{"formula": "TiNbSe4", "sg": "P2/m", "xc": "r2SCAN+rVV10", "reflectance at 450 nm [%]": 26, "reflectance at 550 nm [%]": 31, "reflectance at 633 nm [%]": 43, "reflectance at 650 nm [%]": 44}
{"formula": "tetragonal La2NiGa10", "sg": "I4/mmm", "xc": "r2SCAN meta-GGA", "reflectance at 450 nm [%]": 59, "reflectance at 550 nm [%]": 62, "reflectance at 633 nm [%]": 63, "reflectance at 650 nm [%]": 63}
{"formula": "orthorhombic Mg3Ag2Zn", "sg": "Cmmm", "xc": "r2SCAN meta-GGA", "reflectance at 450 nm [%]": 85, "reflectance at 550 nm [%]": 83, "reflectance at 633 nm [%]": 82, "reflectance at 650 nm [%]": 81}
{"formula": "trigonal ScPd2AuZn2", "sg": "P-3m1", "xc": "r2SCAN meta-GGA", "reflectance at 450 nm [%]": 42, "reflectance at 550 nm [%]": 47, "reflectance at 633 nm [%]": 57, "reflectance at 650 nm [%]": 61}
{"formula": "tetragonal YHfNi2", "sg": "P4/mmm", "xc": "r2SCAN meta-GGA", "reflectance at 450 nm [%]": 43, "reflectance at 550 nm [%]": 43, "reflectance at 633 nm [%]": 42, "reflectance at 650 nm [%]": 43}
{"formula": "Sn3Te2S", "sg": "C2/c", "xc": "r2SCAN+rVV10", "reflectance at 450 nm [%]": 67, "reflectance at 550 nm [%]": 67, "reflectance at 633 nm [%]": 64, "reflectance at 650 nm [%]": 64}
{"formula": "monoclinic La3Ni7Ga4", "sg": "C2/m", "xc": "r2SCAN meta-GGA", "reflectance at 450 nm [%]": 53, "reflectance at 550 nm [%]": 56, "reflectance at 633 nm [%]": 57, "reflectance at 650 nm [%]": 58}
{"formula": "hexagonal Sc4InN3", "sg": "P6_3/mmc", "xc": "r2SCAN meta-GGA", "reflectance at 450 nm [%]": 27, "reflectance at 550 nm [%]": 36, "reflectance at 633 nm [%]": 39, "reflectance at 650 nm [%]": 40}
{"formula": "hexagonal Hf3Zr3CoAs2", "sg": "P-62m", "xc": "r2SCAN meta-GGA", "reflectance at 450 nm [%]": 48, "reflectance at 550 nm [%]": 51, "reflectance at 633 nm [%]": 55, "reflectance at 650 nm [%]": 56}
{"formula": "orthorhombic CaSc4O6", "sg": "Cmcm", "xc": "r2SCAN meta-GGA", "reflectance at 450 nm [%]": 2, "reflectance at 550 nm [%]": 34, "reflectance at 633 nm [%]": 72, "reflectance at 650 nm [%]": 74}
{"formula": "Y8Si3Te4S", "sg": "R-3m", "xc": "r2SCAN+rVV10", "reflectance at 450 nm [%]": 32, "reflectance at 550 nm [%]": 33, "reflectance at 633 nm [%]": 37, "reflectance at 650 nm [%]": 38}
{"formula": "Ca2Pt4CuAs3", "sg": "P-4m2", "xc": "r2SCAN meta-GGA", "reflectance at 450 nm [%]": 46, "reflectance at 550 nm [%]": 46, "reflectance at 633 nm [%]": 47, "reflectance at 650 nm [%]": 47}
{"formula": "hexagonal Mg2Ni3In3", "sg": "P6_3/mcm", "xc": "r2SCAN meta-GGA", "reflectance at 450 nm [%]": 60, "reflectance at 550 nm [%]": 54, "reflectance at 633 nm [%]": 64, "reflectance at 650 nm [%]": 65}
{"formula": "tetragonal La2CoPdN", "sg": "P4/mmm", "xc": "r2SCAN meta-GGA", "reflectance at 450 nm [%]": 47, "reflectance at 550 nm [%]": 48, "reflectance at 633 nm [%]": 50, "reflectance at 650 nm [%]": 49}
{"formula": "monoclinic La6CoIrSn2", "sg": "C2/m", "xc": "r2SCAN meta-GGA", "reflectance at 450 nm [%]": 53, "reflectance at 550 nm [%]": 50, "reflectance at 633 nm [%]": 48, "reflectance at 650 nm [%]": 47}
{"formula": "monoclinic Ca3Cu2Au4", "sg": "C2/m", "xc": "r2SCAN meta-GGA", "reflectance at 450 nm [%]": 50, "reflectance at 550 nm [%]": 59, "reflectance at 633 nm [%]": 56, "reflectance at 650 nm [%]": 56}
{"formula": "rhombohedral YPt4Al3", "sg": "R-3m", "xc": "r2SCAN meta-GGA", "reflectance at 450 nm [%]": 59, "reflectance at 550 nm [%]": 66, "reflectance at 633 nm [%]": 68, "reflectance at 650 nm [%]": 68}
{"formula": "orthorhombic Ag4BrF3", "sg": "Cmmm", "xc": "r2SCAN meta-GGA", "reflectance at 450 nm [%]": 19, "reflectance at 550 nm [%]": 19, "reflectance at 633 nm [%]": 17, "reflectance at 650 nm [%]": 17}
{"formula": "monoclinic LaY2C6", "sg": "C2/m", "xc": "r2SCAN meta-GGA", "reflectance at 450 nm [%]": 39, "reflectance at 550 nm [%]": 81, "reflectance at 633 nm [%]": 89, "reflectance at 650 nm [%]": 90}
{"formula": "trigonal BaMgAg2In2", "sg": "P-3m1", "xc": "r2SCAN meta-GGA", "reflectance at 450 nm [%]": 60, "reflectance at 550 nm [%]": 49, "reflectance at 633 nm [%]": 54, "reflectance at 650 nm [%]": 55}
{"formula": "Y4Pt2O", "sg": "P21/m", "xc": "r2SCAN meta-GGA", "reflectance at 450 nm [%]": 33, "reflectance at 550 nm [%]": 46, "reflectance at 633 nm [%]": 54, "reflectance at 650 nm [%]": 55}
{"formula": "Mg2Pd3Bi2", "sg": "R3m", "xc": "r2SCAN meta-GGA", "reflectance at 450 nm [%]": 48, "reflectance at 550 nm [%]": 50, "reflectance at 633 nm [%]": 44, "reflectance at 650 nm [%]": 43}
{"formula": "orthorhombic Fe5Ir", "sg": "Cmmm", "xc": "r2SCAN meta-GGA", "reflectance at 450 nm [%]": 51, "reflectance at 550 nm [%]": 56, "reflectance at 633 nm [%]": 58, "reflectance at 650 nm [%]": 58}
{"formula": "cubic LaYZnGa", "sg": "F-43m", "xc": "r2SCAN meta-GGA", "reflectance at 450 nm [%]": 63, "reflectance at 550 nm [%]": 58, "reflectance at 633 nm [%]": 55, "reflectance at 650 nm [%]": 56}
{"formula": "tetragonal Y4SiS3", "sg": "I4/mmm", "xc": "r2SCAN meta-GGA", "reflectance at 450 nm [%]": 28, "reflectance at 550 nm [%]": 30, "reflectance at 633 nm [%]": 26, "reflectance at 650 nm [%]": 25}
{"formula": "tetragonal AgAl4", "sg": "I4/mmm", "xc": "r2SCAN meta-GGA", "reflectance at 450 nm [%]": 86, "reflectance at 550 nm [%]": 82, "reflectance at 633 nm [%]": 80, "reflectance at 650 nm [%]": 80}
{"formula": "Ca2MgCu4Si3", "sg": "P-4m2", "xc": "r2SCAN meta-GGA", "reflectance at 450 nm [%]": 45, "reflectance at 550 nm [%]": 48, "reflectance at 633 nm [%]": 59, "reflectance at 650 nm [%]": 59}
{"formula": "tetragonal Zr2PdIn", "sg": "P4/mmm", "xc": "r2SCAN meta-GGA", "reflectance at 450 nm [%]": 44, "reflectance at 550 nm [%]": 47, "reflectance at 633 nm [%]": 51, "reflectance at 650 nm [%]": 52}
{"formula": "NiSn2", "sg": "Cmce", "xc": "r2SCAN meta-GGA", "reflectance at 450 nm [%]": 57, "reflectance at 550 nm [%]": 62, "reflectance at 633 nm [%]": 61, "reflectance at 650 nm [%]": 61}
{"formula": "Hf2Zn3", "sg": "Cmcm", "xc": "r2SCAN meta-GGA", "reflectance at 450 nm [%]": 41, "reflectance at 550 nm [%]": 42, "reflectance at 633 nm [%]": 48, "reflectance at 650 nm [%]": 50}
{"formula": "LaAuZn2Al", "sg": "Imm2", "xc": "r2SCAN meta-GGA", "reflectance at 450 nm [%]": 50, "reflectance at 550 nm [%]": 53, "reflectance at 633 nm [%]": 57, "reflectance at 650 nm [%]": 57}
{"formula": "monoclinic Sr2PtSb2", "sg": "C2/m", "xc": "r2SCAN+rVV10", "reflectance at 450 nm [%]": 35, "reflectance at 550 nm [%]": 42, "reflectance at 633 nm [%]": 36, "reflectance at 650 nm [%]": 37}